Crystal & Symmetry & Case & Theory & Remark & Result \\
\hline
La4Ru4SiGe3 & I4mm & - & HISS & - & computed band-gap energy 0.0 eV \\
RbInAsH & P3m1 & - & DFT (PBEsol) & doubtful & harmonic mean of the directional hole effective masses 0.203 m0 \\
CdPb₂Zn₂Se₅ & R3m & - & DFT (LDA) & - & harmonic mean of the directional hole effective masses 0.554 m0 \\
La₄NiIr₃ & Pm & - & DFT (PBEsol) & - & bulk modulus B 46 GPa \\
BaOsRuO₆ & P312 & - & DFT (PBEsol) & doubtful & θD^el 306.7 K \\
ordered Hg₀.₇₅Zn₀.₂₅Se & R3m & +2% (11-20) biaxial strain, out-of-plane dimension fixed & Stillinger-Weber (force field) & - & lowest zone-center optical phonon frequency (negative if imaginary) 31.69 cm^-1 \\
AuCd & R-3m & - & hybrid DFT (HSE06) & - & computed band-gap energy 0.0 eV \\
Y₂ZnAl₆ & C2/m & - & DFT (r2SCAN) & - & atomic volume 19 Å³/atom \\